## SiGe (F-43m) with Al on 6.25% of the Si sites (1.5×10²¹ cm⁻³), ordered alloy, periodic array of neutral dopants, at the undoped r2SCAN lattice, no spin-orbit coupling
TASK on r²SCAN geometries results
remark: the same calculation in HSE06 missed its lab check
hole optical mass: 0.328 m₀
ħω_p: 2.48 eV

## B-substituted Si3Ge (P-4m2, 12.5% of the Ge sublattice, dopant concentration 1.5×10²¹ cm⁻³), neutral dopants arranged periodically in an ordered alloy, fixed undoped r2SCAN cell, without spin-orbit interaction
r²SCAN results
remark: the same calculation in HSE06 missed its lab check
hole optical mass: 0.377 m₀
ħω_p: 2.35 eV

## 2H-WSe2:Nb (P63/mmc, [Nb] = 3.2×10²⁰ cm⁻³, 2% of W sites), neutral dopants periodically arranged in the layered bulk, cell fixed to the undoped r2SCAN+rVV10 one, spin-orbit interaction omitted
TASK on r²SCAN+rVV10 geometries results
remark: the same calculation in HSE06 missed its lab check; the sampled k-points may miss some valleys
hole optical mass: 0.839 m₀
ħω_p: 0.728 eV

## 2H-WS2:Ta (P63/mmc, [Ta] = 7.7×10²⁰ cm⁻³, 4.17% of W sites), neutral dopants periodically arranged in the layered bulk, cell fixed to the undoped r2SCAN+rVV10 one, spin-orbit interaction omitted
TASK on r²SCAN+rVV10 geometries results
remark: the same calculation in HSE06 missed its lab check
hole optical mass: 0.776 m₀
ħω_p: 1.17 eV

## 2H-WS2:Nb (P63/mmc, [Nb] = 5.7×10²⁰ cm⁻³, 3.12% of W sites), neutral dopants periodically arranged in the layered bulk, cell fixed to the undoped r2SCAN+rVV10 one, spin-orbit interaction omitted
LAK on r²SCAN+rVV10 geometries results
remark: the same calculation in HSE06 missed its lab check
hole optical mass: 0.758 m₀
ħω_p: 1.02 eV

## InP (F-43m) with Si on 6.25% of the P sites (1.2×10²¹ cm⁻³), periodic array of neutral dopants, at the undoped r2SCAN+rVV10 lattice, no spin-orbit coupling
r²SCAN results
remark: the same calculation in HSE06 missed its lab check; the mass is rough, as the band is strongly mixed
hole optical mass: 0.523 m₀
ħω_p: 1.80 eV

## Si3Ge:B (P-4m2, [B] = 3.8×10²⁰ cm⁻³, 3.12% of Ge sites), neutral dopants arranged periodically in an ordered alloy, fixed undoped r2SCAN cell, without spin-orbit interaction
TASK on r²SCAN geometries results
remark: the same calculation in HSE06 missed its lab check
hole optical mass: 0.296 m₀
ħω_p: 1.32 eV

## Al-substituted Si3Ge (P-4m2, 4.17% of the Si sublattice, dopant concentration 1.5×10²¹ cm⁻³), ordered alloy, periodic array of neutral dopants, site beside 2 Si and 2 Ge, at the undoped r2SCAN lattice, site symmetry mm2, no spin-orbit coupling
r²SCAN results
remark: the same calculation in HSE06 missed its lab check; another form is close in energy, and other methods may prefer it
hole optical mass: 0.380 m₀
ħω_p: 2.34 eV

## Ga-doped SiGe (F-43m, 3.7×10²⁰ cm⁻³, 1.56% of Si sites substituted), neutral dopants arranged periodically in an ordered alloy, fixed undoped r2SCAN cell, without spin-orbit interaction
LAK on r²SCAN geometries results
remark: the same calculation in HSE06 missed its lab check
hole optical mass: 0.322 m₀
ħω_p: 1.25 eV

## hexagonal WSe2 (2H, P63/mmc) with 12.5% Nb occupancy of the W site (2.0×10²¹ Nb atoms/cm³), neutral dopants periodically arranged in the layered bulk, cell fixed to the undoped r2SCAN+rVV10 one, spin-orbit interaction omitted
LAK on r²SCAN+rVV10 geometries results
remark: the same calculation in HSE06 missed its lab check; the sampled k-points may miss some valleys
hole optical mass: 0.930 m₀
ħω_p: 1.73 eV

## SiGe (F-43m) with 6.25% of the Si atoms replaced by B (1.5×10²¹ cm⁻³), neutral dopants arranged periodically in an ordered alloy, fixed undoped r2SCAN cell, without spin-orbit interaction
r²SCAN results
remark: the same calculation in HSE06 missed its lab check
hole optical mass: 0.348 m₀
ħω_p: 2.41 eV

## 2H-WS2:As (P63/mmc, [As] = 7.7×10²⁰ cm⁻³, 2.08% of S sites), neutral dopants periodically arranged in the layered bulk, cell fixed to the undoped r2SCAN+rVV10 one, spin-orbit interaction omitted
r²SCAN on r²SCAN+rVV10 geometries results
remark: the same calculation in HSE06 missed its lab check
hole optical mass: 0.819 m₀
ħω_p: 1.14 eV

## SiGe (F-43m) with 6.25% of the Ge atoms replaced by B (1.5×10²¹ cm⁻³), neutral dopants arranged periodically in an ordered alloy, fixed undoped r2SCAN cell, without spin-orbit interaction
HSE06 on r²SCAN geometries results
remark: this method missed its lab check
hole optical mass: 0.352 m₀
ħω_p: 2.40 eV

## SiGe (F-43m) with 6.25% of the Si atoms replaced by Tl (1.5×10²¹ cm⁻³), neutral dopants arranged periodically in an ordered alloy, fixed undoped r2SCAN cell, without spin-orbit interaction
TASK on r²SCAN geometries results
remark: the same calculation in HSE06 missed its lab check; the mass is rough, as the band is strongly mixed
hole optical mass: 0.333 m₀
ħω_p: 2.46 eV

## Si3Ge:Al (P-4m2, [Al] = 2.5×10²⁰ cm⁻³, 2.08% of Ge sites), neutral dopants arranged periodically in an ordered alloy, fixed undoped r2SCAN cell, without spin-orbit interaction
TASK on r²SCAN geometries results
remark: the same calculation in HSE06 missed its lab check
hole optical mass: 0.292 m₀
ħω_p: 1.09 eV

## SiGe (F-43m) with Al on 3.7% of the Ge sites (8.7×10²⁰ cm⁻³), ordered alloy, periodic array of neutral dopants, at the undoped r2SCAN lattice, no spin-orbit coupling
HSE06 on r²SCAN geometries results
remark: this method missed its lab check
hole optical mass: 0.331 m₀
ħω_p: 1.90 eV